* GaO₂Tl in Ima2, No. 46: r2SCAN hole mass (harmonic mean over directions) 1.390 m_e